At the DFT-r2SCAN level, NiCu4Al2 [Cm, #8] shows a density of states within about 0.2 eV of the Fermi level of 0.315 states/eV per atom. According to DFT-PBEsol, BaCa2Mg [P4/mmm, #123] has a density of states within about 0.2 eV of the Fermi level of 1.371 states/eV per atom, a mean Fermi velocity of 2.533 10⁵ m/s, a shear modulus (Hill average) of 9.70 GPa, a Young's modulus (Hill average) of 24.25 GPa, an elastic constant C11 of 27.64 GPa and an elastic constant C12 of 4.67 GPa.